Simulation summary

[HISS] missing O atom with Cl added, near the boundary of amorphous HfO2 on amorphous SiO2, z = 2.7 Å into amorphous HfO2, with z = 0 at interface 1 (remark: one site in one model; includes a wider rearrangement of the stack; a lower structure may be missing; not checked against measurements): energy required to remove the Cl atom to a free neutral atom at fixed defect charge +2 = -0.42 eV, E_bind of Cl (isolated-atom reference, positive = stable against loss of the atom), E_F at the amorphous HfO2 VBM = 1.09 eV, energy gain on capture of a free Cl atom (positive if bound), Fermi level at the centre of the a-HfO2 gap = 1.82 eV
[HSE06] Si dangling bond (backed by two C and one N) with an added Cl near the nitrided SiO2/4H-SiC(11-20) interface, d = 0.7 Å into 4H-SiC from interface 1 (remark: one site in one model; the site was built around H, so may be tight; a lower structure may be missing; includes a wider rearrangement of the stack; not checked against measurements): energy required to remove the Cl atom to a free neutral atom at fixed defect charge 0 = 4.54 eV, energy gained on binding a free Cl atom with the Fermi level at the top of the 4H-SiC valence band = 3.15 eV, energy cost of removing the bound Cl as a free atom with E_F at mid-gap of 4H-SiC = 4.54 eV, E_bind(Cl) (isolated-atom reference, exothermic positive, E_F = E_CBM of 4H-SiC) = 4.16 eV
[r2SCAN] N vacancy with added Cl near the interface of SiO2 on the polar faces of GaN, 1.3 Å deep in GaN, interface 1, Ga-face (0001) GaN/SiO2 (remark: one site in one model; the defect moves or rebonds away from this site; includes a wider rearrangement of the stack; a lower state of another sort isn't counted; its rebonding leaves an atom further out short of a bond; not checked against measurements): Cl BE w.r.t. isolated atom (Fermi level at GaN VB maximum, positive = bound) = 1.23 eV, Cl binding energy relative to the gas-phase atom (positive when bound, E_F midway between the VBM and CBM of GaN) = 2.41 eV